DFT-r2SCAN predicts that B5C36N5 [P1] (element: N) has an average screening contribution to the N 1s shift of 1.65 eV.